N at the coincidence interface of Rh(111) with bcc Ta(110), one solute atom per 0.75 nm², matched at 6:5 surface cells, rotated by 19.5°, Ta strained by -0.4% and -2.4%
functional: r²SCAN
remark: this method missed its lab check; an idealized interface, with no sites tried inside the Ta; the host has moments that may be an artifact; the conductor would break within itself first
Δ(2γ_int) per solute atom in the Rice-Wang model, solute on the Rh fracture surface (negative = embrittling): 1.54 eV
ΔW_sep per unit area, solute staying with the Rh slab on separation: 0.33 J/m^2

Mn segregant at the N-terminated Ir(111)/TiN(111) coincidence interface, areal solute density 1/1.02 nm⁻², commensurate 16:13 surface cells, θ = 13.9°, ε(TiN) = 0.8%, 0.8%
functional: RPBE
remark: the same calculation in r2SCAN missed its lab check; an idealized interface, with no sites tried inside the TiN
Δ(2γ_int) per solute atom in the Rice-Wang model, solute on the Ir fracture surface (negative = embrittling): -0.73 eV

Li at the coincidence interface of Cu(111) with N-terminated TiN(111), one solute atom per 0.66 nm², matched at 4:3 surface cells, rotated by 30°, TiN strained by -2.4% and -2.4%
functional: RPBE
remark: the same calculation in r2SCAN missed its lab check; an idealized interface, with no sites tried inside the TiN
ΔW_sep per solute atom (Rice-Wang), solute on the TiN fracture surface, negative for embrittlement: -1.24 eV

Si substituting for Al at the coincidence interface of Al-terminated θ-CuAl2(001) with Ta-terminated WC-type TaN(0001), one solute atom per 1.08 nm², matched at 3:15 surface cells, rotated by 15°, TaN strained by 0.1% and -3.7%
functional: r²SCAN
remark: this method missed its lab check; an idealized interface, with no sites tried inside the TaN; may depend strongly on the coverage; the host has moments that may be an artifact; the conductor would break within itself first; the fracture surfaces are metastable
ΔW_sep per solute atom (Rice-Wang), solute on the TaN fracture surface, negative for embrittlement: -0.61 eV
shift in the work of separation per unit interface area due to segregation, for cleavage leaving the solute on TaN: -0.09 J/m^2

In-doped Σ13 (510)[001] symmetric tilt grain boundary in fcc Cu, one solute per 0.98 nm² of boundary area
functional: r²SCAN
remark: only its sign was checked against measurements
solute-induced change in the work of separation per solute atom in the Rice-Wang model, solute staying where cleavage leaves it (negative = embrittling): -0.04 eV
ΔW_sep per unit area, no solute redistribution after cleavage: -0.01 J/m^2

Ru substituting for Si at the coincidence interface of Si-terminated CoSi2(111) with Ru(0001), solute coverage 1 atom per 0.86 nm², 7:13 coincidence cell, 5.2° rotation, Ru strained 2% and 2%
functional: GGA-PBEsol
remark: the same calculation in r2SCAN missed its lab check; an idealized interface, with no sites tried inside the Ru; the conductor would break within itself first
ΔW_sep per solute atom (Rice-Wang), solute on the CoSi2 fracture surface, negative for embrittlement: -0.61 eV

molybdenum on Si sites in the tetragonal WSi2(110) / Ti-terminated TiN(111) coincidence interface, areal solute density 1/0.71 nm⁻², commensurate 4:9 surface cells, θ = 0.2°, ε(TiN) = 1.2%, 0.4%
functional: GGA-PBEsol
remark: the same calculation in r2SCAN missed its lab check; an idealized interface, with no sites tried inside the TiN; the conductor would break within itself first
ΔW_sep per solute atom (Rice-Wang), solute on the TiN fracture surface, negative for embrittlement: 2.54 eV

Au at the metal/ceramic-type coincidence boundary joining Cu(111) to the Si-terminated (111) face of 3C-SiC, areal solute density 1/0.72 nm⁻², commensurate 13:9 surface cells, θ = 13.9°, ε(SiC) = -1.4%, -1.4%
functional: r²SCAN
remark: this method missed its lab check; an idealized interface, with no sites tried inside the SiC; the conductor would break within itself first
Δ(2γ_int) per solute atom in the Rice-Wang model, solute on the Cu fracture surface (negative = embrittling): -0.23 eV
ΔW_sep per unit area, solute staying with the Cu slab on separation: -0.05 J/m^2

Ru on the Ni sublattice at the Σ5 (310)[001] symmetric tilt GB of NiSi2 with the fluorite structure, one solute per 0.92 nm² of boundary area
functional: GGA-PBEsol
remark: not checked against measurements; the fracture surfaces are metastable; the cut leaves faces that lie above the crystal's plain ones
solute-induced change in the work of separation per solute atom in the Rice-Wang model, solute staying where cleavage leaves it (negative = embrittling): 1.00 eV

aluminum substituted on a Si site at the CSL interface between C54-type TiSi2(001) and Ta-terminated WC-type TaN(0001), one solute atom in 1.38 nm², cells matched 7:19 at the surfaces, in-plane twist 4.2°, TaN strains -1.2% and -1.8%, abc setting ordered shortest to longest
functional: GGA-PBEsol
remark: the same calculation in r2SCAN missed its lab check; an idealized interface, with no sites tried inside the TaN; the conductor would break within itself first
ΔW_sep per solute atom (Rice-Wang), solute on the TiSi2 fracture surface, negative for embrittlement: -0.51 eV

substitutional Ni on a Ti site at the C54 TiSi2(001)/Si-terminated 3C-SiC(111) coincidence interface, one solute atom in 0.59 nm², cells matched 3:7 at the surfaces, in-plane twist 10.7°, SiC strains 1.6% and 1%, abc setting ordered shortest to longest
functional: r²SCAN
remark: this method missed its lab check; an idealized interface, with no sites tried inside the SiC
ΔW_sep per solute atom (Rice-Wang), solute on the TiSi2 fracture surface, negative for embrittlement: -0.46 eV
shift in the work of separation per unit interface area due to segregation, for cleavage leaving the solute on TiSi2: -0.12 J/m^2

bcc Mo Σ19 (116)[1-10] symmetric tilt grain boundary containing Cr, one solute per 0.61 nm² of boundary area
functional: GGA-PBEsol
remark: only its sign in r2SCAN was checked against measurements
change in Griffith work of interfacial separation per solute atom (Rice-Wang, negative if embrittling), solute at the energetically preferred site on either fracture surface: 0.77 eV

tantalum at the Σ9 (221)[1-10] symmetric tilt grain boundary in fcc iridium, one solute per 0.89 nm² of boundary area
functional: RPBE
remark: only its sign in r2SCAN was checked against measurements
change in Griffith work of interfacial separation per solute atom (Rice-Wang, negative if embrittling), solute at the energetically preferred site on either fracture surface: -0.23 eV